Crystal & System & Method & Remark & Result \\
\hline
Cu2O(100) with 5.6 bridging OH per nm² (a model of copper's native oxide) & reaction Ru(EtCp)2 → C14H17Ru* + H* (by C-H scission, and then H2O leaves to the gas; Ru(EtCp)2 = bis(ethylcyclopentadienyl)ruthenium) at a full inhibitor layer of acetylacetone (enol) (bound by Hacac + OH* → C5H7O2* + H2O; 2.8 per nm²), 1.43 nm² cell, gas at 10 Pa & transition-state theory on HSE06-D3(BJ)//r²SCAN+rVV10 & not checked against measurements; with estimated vibrations & Arrhenius activation energy of the reaction from the adsorbed state (250 °C) 2.77 eV; log10 of the rate constant of the reaction from the adsorbed state in s⁻¹ (250 °C) -12.6; log10 of the reverse rate constant in s⁻¹ (250 °C) 9.7; Arrhenius activation energy of desorption of the gaseous product (250 °C) 1.55 eV; log10 of the rate constant of desorption of the gaseous product in s⁻¹ (250 °C) 1.5; log10 of the forward rate per site in s⁻¹, ignoring the reverse reaction (250 °C) -21.1 \\
bare Mo(110) & reaction [C4H10O3P]* + Mo(PhEt)2 → [C4H10O3P]Mo(PhEt)* + PhEt (Mo(PhEt)2 = bis(ethylbenzene)molybdenum) at a full inhibitor layer of butylphosphonic acid (bound by BuPO3H2 → PC4H10O3* + ½ H2; 5.9 per nm²), 1.54 nm² cell, gas at 10 Pa & transition-state theory on rev-vdW-DF2//r²SCAN+rVV10 & not checked against measurements; a structure isn't fully relaxed; from a constrained structure, not a true saddle; with estimated vibrations & Arrhenius activation energy of the reaction from the adsorbed state (250 °C) 7.36 eV; log10 of the rate constant of the reaction from the adsorbed state in s⁻¹ (250 °C) -58.5; log10 of the reaction probability per collision (250 °C) -73.8 \\
amorphous SiO2 with 4.1 OH per nm² & reaction Mo(CO)6 → Mo(CO)5* + CO at a full inhibitor layer of methanesulfonic acid (bound by MeSO3H + OH* → CH3SO3* + H2O; 3.4 per nm²), less one molecule per cell,, 1.45 nm² cell, gas at 10 Pa & transition-state theory on ωB97M-V//r²SCAN+rVV10 & not checked against measurements; one patch of a glass that a learned potential made; the slab has a lower form; with estimated vibrations & Arrhenius activation energy of the reaction from the adsorbed state (250 °C) 1.31 eV; log10 of the rate constant of the reaction from the adsorbed state in s⁻¹ (250 °C) 0.5; log10 of the reverse rate constant in s⁻¹ (250 °C) 11.3; Arrhenius activation energy of desorption of the gaseous product (250 °C) 0.17 eV; log10 of the rate constant of desorption of the gaseous product in s⁻¹ (250 °C) 11.9; log10 of the reaction probability per collision (250 °C) -8.4 \\
clean Cu(111) surface & reaction Ru(EtCp)2 → C14H17Ru* + H* (by C-H scission; Ru(EtCp)2 = bis(ethylcyclopentadienyl)ruthenium) at a full inhibitor layer of diethyl sulfide (bound by Et2S → C4H9S* + ½ H2; 2.7 per nm²), 1.48 nm² cell, gas at 10 Pa & transition-state theory on rev-vdW-DF2//r²SCAN+rVV10 & not checked against measurements; an unconfirmed saddle; the inhibitors move aside, over an unknown barrier; with estimated vibrations & Arrhenius activation energy of the reaction from the adsorbed state (250 °C) 1.61 eV; log10 of the rate constant of the reaction from the adsorbed state in s⁻¹ (250 °C) -1.7; log10 of the reverse rate constant in s⁻¹ (250 °C) 8.7; log10 of the reaction probability per collision (250 °C) -15.3 \\
non-crystalline Al$_2$O$_3$ with 7.2 surface OH groups per square nanometer & reaction O-[C2H6ClSi]* + MoCl5 → O-MoCl4* + [C2H6ClSi]Cl at a full inhibitor layer of dichlorodimethylsilane (bound by SiMe2Cl2 + H* → SiC2H6Cl* + HCl; 3.6 per nm²), 1.11 nm² cell, gas at 10 Pa & transition-state theory on r²SCAN+rVV10 & not checked against measurements; from a constrained structure, not a true saddle; one patch of a glass that a learned potential made; the slab has a lower form; with estimated vibrations & Arrhenius activation energy of the reaction from the adsorbed state (400 °C) 3.44 eV; log10 of the prefactor of the reaction from the adsorbed state in s⁻¹ (400 °C) 10.3; log10 of the rate constant of the reaction from the adsorbed state in s⁻¹ (400 °C) -15.5; log10 of the reaction probability per collision (400 °C) -29.3 \\
non-crystalline Ta$_2$O$_5$ with 4.7 surface OH groups per square nanometer & reaction O-H* + RuCpEt(CO)2 → O-Ru(C5H5)(CO)2* + C2H6 (RuCpEt(CO)2 = dicarbonyl(cyclopentadienyl)(ethyl)ruthenium), 1.27 nm² cell, gas at 10 Pa & transition-state theory on rev-vdW-DF2//r²SCAN+rVV10 & this method missed its lab check on sticking probabilities; one patch of a glass that a learned potential made; the slab has a lower form & Arrhenius activation energy of the reaction from the adsorbed state (250 °C) 0.95 eV; log10 of the rate constant of the reaction from the adsorbed state in s⁻¹ (250 °C) 3.4; log10 of the reverse rate constant in s⁻¹ (250 °C) -1.5; log10 of the reaction probability per collision (250 °C) -6.5 \\
amorphous Si$_3$N$_4$ with 4.3×10¹⁴ cm⁻² NH$_2$ and 4.3×10¹⁴ cm⁻² NH & reaction N-H* + SiHCl3 → N-SiHCl2* + HCl, 1.16 nm² cell, gas at 10 Pa & transition-state theory on optB88-vdW//r²SCAN+rVV10 & r2SCAN+rVV10 missed its lab check on sticking probabilities; includes a surface proton's move; its edge-sharing tetrahedra may be unusually reactive; one patch of a glass that a learned potential made; the slab has a lower form & Arrhenius activation energy of the reaction from the adsorbed state (250 °C) 0.47 eV; log10 of the rate constant of the reaction from the adsorbed state in s⁻¹ (250 °C) 8.3 \\
clean TiN(100) surface & reaction [CHO2]* + MoO2Cl2 → Cl* + [CHO2]MoO2Cl* at a full inhibitor layer of HCOOH (bound by HCOOH → CHO2* + ½ H2; 5.6 per nm²), 1.78 nm² cell, gas at 10 Pa & transition-state theory on r²SCAN+rVV10 & not checked against measurements; from a constrained structure, not a true saddle; the constraint may raise the top; with estimated vibrations & Arrhenius activation energy of the reaction from the adsorbed state (400 °C) 0.79 eV; log10 of the prefactor of the reaction from the adsorbed state in s⁻¹ (400 °C) 10.5; log10 of the rate constant of the reaction from the adsorbed state in s⁻¹ (400 °C) 4.7; log10 of the forward rate per site in s⁻¹, ignoring the reverse reaction (400 °C) -4.2 \\
non-crystalline InGaZnO$_4$ with 6.9 surface OH groups per square nanometer & reaction O-H* + Hf(NMe2)4 → O-Hf(NMe2)3* + HNMe2 (Hf(NMe2)4 = tetrakis(dimethylamido)hafnium) at a full inhibitor layer of (dimethylamino)trimethylsilane (bound by SiMe3(NMe2) + H* → SiC3H9* + C2H7N; 3.4 per nm²), less one molecule per cell,, 1.16 nm² cell, gas at 10 Pa & transition-state theory on rev-vdW-DF2//r²SCAN+rVV10 & not checked against measurements; one patch of a glass that a learned potential made; the slab has a lower form; with estimated vibrations & Arrhenius activation energy of the reaction from the adsorbed state (250 °C) 1.22 eV; log10 of the rate constant of the reaction from the adsorbed state in s⁻¹ (250 °C) -3.2; log10 of the reverse rate constant in s⁻¹ (250 °C) 7.3; log10 of the reaction probability per collision (250 °C) -16.7 \\
non-crystalline HfO$_2$ with 6.7 surface OH groups per square nanometer & reaction [C6H6N]* + HfI4 → I* + [C6H6N]HfI3 at a full inhibitor layer of aniline (bound by aniline + OH* → C6H6N* + H2O; 4.2 per nm²), less one molecule per cell,, 1.19 nm² cell, gas at 10 Pa & transition-state theory on r²SCAN+rVV10 & not checked against measurements; from a constrained structure, not a true saddle; one patch of a glass that a learned potential made; the constraint may raise the top; with estimated vibrations & Arrhenius activation energy of the reaction from the adsorbed state (250 °C) 0.77 eV; log10 of the prefactor of the reaction from the adsorbed state in s⁻¹ (250 °C) 12.2; log10 of the rate constant of the reaction from the adsorbed state in s⁻¹ (250 °C) 4.8; log10 of the reaction probability per collision (250 °C) -7.4 \\
hydroxylated m-ZrO$_2$($\bar{1}$11) surface (4.5 bridging OH/nm²) & reaction O-H* + Ru(tmm)(CO)3 → O-Ru(CO)3(tmm·H)* (Ru(tmm)(CO)3 = tricarbonyl(trimethylenemethane)ruthenium) at a full inhibitor layer of butanal (bound by butanal + H* → C4H9O*; 3.0 per nm²), less one molecule per cell,, 1.33 nm² cell, gas at 10 Pa & transition-state theory on r²SCAN+rVV10 & not checked against measurements; from a constrained structure, not a true saddle; the true top may be higher; with estimated vibrations & Arrhenius activation energy of the reaction from the adsorbed state (250 °C) 1.16 eV; log10 of the prefactor of the reaction from the adsorbed state in s⁻¹ (250 °C) 14.0; log10 of the rate constant of the reaction from the adsorbed state in s⁻¹ (250 °C) 2.8; log10 of the reverse rate constant in s⁻¹ (250 °C) 6.1; log10 of the forward rate per site in s⁻¹, ignoring the reverse reaction (250 °C) -2.4 \\
clean NiSi(010) facet (space group No. 62 in the Pnma setting, shortest lattice vector b) & reaction HfCl4 → HfCl3* + Cl* at a full inhibitor layer of (dimethylamino)trimethylsilane (bound by SiMe3(NMe2) → SiC5H14N* + ½ H2; 0.9 per nm²), 1.13 nm² cell, gas at 10 Pa & transition-state theory on rev-vdW-DF2//r²SCAN+rVV10 & not checked against measurements; the slab has a lower form; with estimated vibrations & Arrhenius activation energy of the reaction from the adsorbed state (250 °C) 0.52 eV; log10 of the rate constant of the reaction from the adsorbed state in s⁻¹ (250 °C) 8.1; log10 of the reverse rate constant in s⁻¹ (250 °C) 8.6; log10 of the forward rate per site in s⁻¹, ignoring the reverse reaction (250 °C) 4.1 \\